DFT results

- α-cristobalite SiO2(101) with 4.9 single silanols per nm², band of the antisymmetric Ir-C stretch of CH bonded to two C and Ir (mixed with the rock of CH2 bonded to two C; the lower in wavenumber of 2 such; one mode per cell) at the reacting site after the step O-H* + Ir(EtCp)(cod) → O-Ir(cod)* + EtCpH (cod = 1,5-cyclooctadiene), 1.6 nm² cell: PBEsol (remark: not checked against measurements; another conformer than in r2SCAN+rVV10; the product may have lower forms; rough, from few k-points) infrared intensity (per cell, summed over both in-plane directions) 3.3 km/mol
- β-Si3N4(0001) with 6.0 OH/nm² and 6.0 NH/nm², band of the O-H stretch of hydrogen-bonded OH bonded to Si (2 modes per cell) at the reacting site before the step O-H* + SiMe3(NMe2) → O-SiMe3* + HNMe2, 1.5 nm² cell: PBEsol (remark: not checked against measurements) infrared intensity (per cell, field normal to the surface) 33 km/mol
- Si(110) slab with H atoms on the remaining surface sites, band of the Si-Cl stretch of Cl bonded to Si (mixed with the motion of the slab's own bonds; one mode per cell) at the reacting site after the step SiCl4(g) → SiCl3* + Cl* (at two bonded surface atoms (bare Si and bare Si)), 1.3 nm² cell: PBEsol (remark: not checked against measurements; the product may have lower forms) infrared intensity (per cell, field normal to the surface) 0.0 km/mol